DFT results

PET-MAD (a learned potential) predicts that atomic oxygen on a Pt monolayer on Ag/Pt(111) at a strain of +1% has an adsorption energy of atomic oxygen at 1/4 monolayer coverage of -2.17 eV, an adsorption energy of oxygen on increasing the coverage from 1/4 to 1/2 ML of -1.28 eV, a differential O adsorption energy from 1/2 to 1 ML of 0.0599 eV and a surface-normal vibrational wavenumber of O at 1/4 ML of 431 cm^-1. PET-MAD (a learned potential, unrelaxed) gives the sulfur dopant replacing germanium at site 4 of atomic plane 1 (coordinated by 2 Ge and 2 Si) at the interface between Si0.5Ge0.5 and amorphous Ti0.50(Si,Ge)0.50, sample 11 a segregation energy relative to the bulk of -0.614 eV. a tunnelling model on r2SCAN (VASP, relaxed) predicts that sample 2 of silicon contacted by amorphous Ni0.50Si0.50 with the Si atom at site 4 of plane 1 (adjacent to 3 Ni and 3 Si) replaced by P has a log10 of the specific contact resistance in Ω cm² of -9.25. r2SCAN (VASP, free layers: 2, k points: 12, layers: 4) gives O* on strained Be(0001) (ε = -0.8%) an adsorption energy of atomic oxygen at 1/4 monolayer coverage of -3.96 eV, an adsorption energy of oxygen on increasing the coverage from 1/4 to 1/2 ML of -3.79 eV, a differential O adsorption energy from 1/2 to 1 ML of -1.46 eV and a surface-normal vibrational wavenumber of O at 1/4 ML of 510 cm^-1. LDA (SIESTA, unrelaxed, minimal basis) gives a Σ3(112) grain boundary in Ir with O in hole 1 a GB resistance-area product (RA) of 0.287 fΩ m². a tunnelling model on r2SCAN (VASP, relaxed) gives wide sample 6 of the contact of amorphous Ti0.50Si0.50 on silicon with Si replaced by Al at plane 2, site 1 (4 Si neighbours) a log10 of the specific contact resistance in Ω cm² of -9.05. PET-MAD (a learned potential) gives oxygen on Pd_ML/Ru(0001) an adsorption energy of atomic oxygen at 1/4 monolayer coverage of -1.76 eV, an adsorption energy of oxygen on increasing the coverage from 1/4 to 1/2 ML of -1.05 eV, a differential O adsorption energy from 1/2 to 1 ML of 0.221 eV and a surface-normal vibrational wavenumber of O at 1/4 ML of 462 cm^-1. ωB97M-V (PySCF, def2-TZVPD, basis: jun-cc-pV(Q+d)Z) gives the formation of H3Si–Al(CH3)–SiH3 from Al(CH3) and H3Si–SiH3 by insertion an insertion barrier ΔE‡ of 91.02 kJ/mol, a reaction energy ΔE of -99.48 kJ/mol and a triplet energy of the inserting species relative to its singlet of 221.31 kJ/mol. r2SCAN (VASP, relaxed) gives the Sb-doped a-Ti0.50Si0.50/Si contact (sample 1, dopant on Si site 4 in plane 4, with 4 Si neighbors) a segregation energy relative to the bulk of -0.398 eV, a change in n-type Schottky barrier height of -0.398 eV and a ΔV (doped − undoped) of 9.00 Å^3. PET-MAD (a learned potential) predicts that a Σ27(552) grain boundary in Mo, second form, with its roomy atom taken out and S for its tight atom has a GB segregation energy E_seg per defect of -1.34 eV and a volume expansion per unit boundary area of 0.930 angstrom. PET-MAD (a learned potential, unrelaxed) gives As for Si in the film (site 2, with 2 Ti, 3 Ge and 1 Si as neighbours) at a contact of amorphous Ti0.33(Si,Ge)0.67 on Si0.5Ge0.5, sample 3 a segregation energy relative to the bulk of -0.363 eV. LDA (SIESTA, on a learned potential's structure, single-ζ) gives a Σ9(221) grain boundary in Cu with C in hole 1 and C for its roomy atom and its tight atom taken out a GB resistance-area product (RA) of 1.056 fΩ m². PET-MAD (a learned potential) predicts that the Ir Σ13(134) grain boundary has a grain boundary formation energy of 1.69 J/m² and a volume expansion per unit boundary area of 0.338 angstrom. HSE06 + spin-orbit coupling gives the As-doped a-Mo0.33Si0.67/Si contact (sample 2, dopant on Si site 4 in plane 2, with 4 Si neighbors) a segregation energy relative to the bulk of -1.09 eV and a change in n-type Schottky barrier height of -0.0757 eV. a tunnelling model on r2SCAN (VASP, relaxed) gives sample 11 of Si0.5Ge0.5 contacted by amorphous Ti0.50(Si,Ge)0.50 with the Si atom at site 2 of plane 1 (adjacent to 2 Ge and 2 Si) replaced by Sb a log10 of the specific contact resistance in Ω cm² of -9.31. r2SCAN (CP2K, on a learned potential's structure) predicts that Mo Σ3(111) GB + C_i (site 1, 3× cell) has a GB resistance-area product (RA) of 0.7688 fΩ m². LDA (SIESTA, on a learned potential's structure, single-ζ) gives a Σ3(111) grain boundary in Mo, second form, with its roomy atom taken out, in a 2-fold cell a GB resistance-area product (RA) of 0.7871 fΩ m². PET-MAD (a learned potential) gives the As hop at Si(111)/SiO2 (interface model A, path Si¹⁺-O-Si⁴⁺, across #35, Si-O-Si = 151°, strain ε = -7.0%) a ΔEf referenced to the same atom in the Si crystal of 2.42 eV and a migration energy of 2.08 eV. PET-MAD (a learned potential) gives the Cl-decorated Σ11(113) boundary in Ir (interstitial position 1) a GB segregation energy E_seg per defect of -1.59 eV, a grain boundary formation energy of -1.62 J/m² and a volume expansion per unit boundary area of 1.33 angstrom. PET-MAD (a learned potential) predicts that germanium hopping along O-Si⁴⁺-O at the -5.0%-strained Si(001)/SiO2 interface (model A, around site 4, Si-O-Si bond angles of 126° and 162°) has a ΔEf referenced to the same atom in the Si crystal of 4.25 eV and a net energy change on hopping of 0.689 eV. a tunnelling model on r2SCAN (our DFT code, unrelaxed) predicts that B for Si in plane 3 (site 1, with 4 Si as neighbours) at a contact of amorphous Ti0.50Si0.50 on Si, sample 3 has a log10 of the specific contact resistance in Ω cm² of -8.92. PET-MAD (a learned potential) predicts that B hopping along Si¹⁺-Si²⁺-O at a Si(110)/SiO2 interface, model A (entry 3: Si-Si 2.31 Å, Si-O-Si 128°) has a ΔEf referenced to the same atom in the Si crystal of 2.20 eV and a migration energy of 0.805 eV. PET-MAD (a learned potential) gives a Ru (10-12) grain boundary with C at interstitial site 2 and substitutional P at the tight site a GB segregation energy E_seg per defect of -0.653 eV and a volume expansion per unit boundary area of 0.911 angstrom. PET-MAD (a learned potential) gives atomic oxygen on a Nb monolayer on Ir/Nb(110) at a strain of +4% an adsorption energy of atomic oxygen at 1/4 monolayer coverage of -6.75 eV, an adsorption energy of oxygen on increasing the coverage from 1/4 to 1/2 ML of -6.18 eV, a differential O adsorption energy from 1/2 to 1 ML of -5.00 eV and a surface-normal vibrational wavenumber of O at 1/4 ML of 440 cm^-1.